DFT results

Q: What does DFT-HSE06 give for tetragonal CdP2Sn [P-4m2]?
A: The computed electronic band gap is 0.7 eV.
When CdP2Sn (chalcopyrite, I-42d) is measured, the band gap is 1.17 eV (298 K, direct).

Task: estimate the TASK result for Li2UBr6 [C2/m].
Answer: computed electronic band gap 0.5 eV

Task: estimate the DFT-HSE06 result for the (100) surface of ZrAuCu [I4mm] (8.5 Å film).
Answer: computed electronic band gap 0.0 eV

Q: What does DFT-HSE06 give for the (010) surface of SrPt2SnAs [P21/m] (6.7 Å film)?
A: The computed electronic band gap is 0.0 eV.

Q: What does DFT-PBEsol give for a (110) film of Sc4Ru3Si (about 9 Å thick (on the ordered crystal's own axes))?
A: The computed electronic band gap is 0.0 eV.

Task: estimate the DFT-HSE06 result for the (110) surface of Mg5ZnO6 [P-4m2] (7.9 Å film).
Answer: computed electronic band gap 3.4 eV

Q: What does DFT-PBEsol give for hexagonal LiY3 [P63/mmc]?
A: The computed electronic band gap is 0.0 eV.

Q: What does HSEsol give for monoclinic InO4Ru [P2/c] (remark: not the ground state)?
A: The computed electronic band gap is 1.4 eV.

Q: What does DFT-HSE06 give for the orthorhombic O6Ti2V (010) surface [Pnnm] (9.9-Å-thick slab)?
A: The computed electronic band gap is 2.8 eV.

Q: What does DFT-r2SCAN give for monoclinic Al2As3In2Sb [Cm]?
A: The computed electronic band gap is 0.6 eV.

Q: What does DFT-PBEsol give for the orthorhombic Cd4HgSeTe4 (100) surface [Imm2] (9.1-Å-thick slab)?
A: The computed electronic band gap is 1.2 eV.

Task: estimate the r²SCAN+rVV10 result for the orthorhombic AuNiSn2 (010) surface [Pmmn] (9.0-Å-thick slab).
Answer: computed electronic band gap 0.0 eV

Q: What does DFT-PBEsol give for rhombohedral NbO3Sr [R-3c]?
A: The computed electronic band gap is 0.0 eV.

Q: What does optPBE-vdW give for the (10-10) surface of RbNiBr3 [P63/mmc] (18.8 Å film) (remark: not the ground state)?
A: The computed electronic band gap is 0.8 eV.

Task: estimate the HSEsol result for the (100) surface of SrTiNiAs2 [I-4m2] (5.9 Å film).
Answer: computed electronic band gap 0.0 eV

Q: What does AM05 give for the (001) surface of BaPdSn [P213] (10.6 Å film)?
A: The computed electronic band gap is 0.0 eV.

Task: estimate the DFT (LDA) result for monoclinic CoNiRu [C2/m].
Answer: computed electronic band gap 0.0 eV

Q: What does DFT-HSE06 give for hexagonal AsFe3P2Ti3 [P-62m]?
A: The computed electronic band gap is 0.0 eV.

Task: estimate the DFT-r2SCAN result for LaY2Ga2 [Fmmm].
Answer: computed electronic band gap 0.0 eV

Q: What does r²SCAN-L give for orthorhombic Ga3NPSb [Imm2]?
A: The computed electronic band gap is 0.0 eV.

Task: estimate the HISS result for tetragonal AuCa4Pt [P4/mmm].
Answer: computed electronic band gap 0.0 eV

Task: estimate the WC result for the cubic MoNb2V (110) surface [F-43m] (4.5-Å-thick slab).
Answer: computed electronic band gap 0.0 eV

Q: What does DFT-HSE06 give for the cubic BaF2 (110) surface [Fm-3m] (6.5-Å-thick slab)?
A: The computed electronic band gap is 7.0 eV.
In the lab, bulk BaF2 (Fm-3m) shows a band gap of 10.6 eV.

Q: What does vdW-DF-cx give for TiNbSi [Ima2]?
A: The computed electronic band gap is 0.0 eV.

Q: What does DFT (LDA) give for monoclinic ClIZr [Cm]?
A: The computed electronic band gap is 0.3 eV.

Q: What does HISS give for a two-dimensional structure of monoclinic Se8SnTaZr2 [Pm] (2 layers thick)?
A: The computed electronic band gap is 0.0 eV.

Q: What does DFT (LDA) give for orthorhombic Au2HfPd [Pmmn]?
A: The computed electronic band gap is 0.0 eV.

Q: What does DFT-HSE06 give for the tetragonal CMgN2 (110) surface [I-42d] (12.6-Å-thick slab) (remark: doubtful: the cells may differ in a second way, such as a distortion that only some of them made, so their differences needn't come from the stated change)?
A: The computed electronic band gap is 5.3 eV.

Task: estimate the rev-vdW-DF2 result for the monoclinic Pd5Sn (100) surface [C2/m] (12.4-Å-thick slab).
Answer: computed electronic band gap 0.0 eV

Q: What does r²SCAN+D3(BJ) give for monoclinic Cd2Cl6Mg [C2/m]?
A: The computed electronic band gap is 4.5 eV.

Q: What does DFT-HSE06 give for the (11-20) surface of CoCu2Al3 [P3m1] (5.4 Å film)?
A: The computed electronic band gap is 0.0 eV.

Task: estimate the HISS result for the orthorhombic Ga2Mg4Sr (100) surface [Cmmm] (4.5-Å-thick slab).
Answer: computed electronic band gap 0.0 eV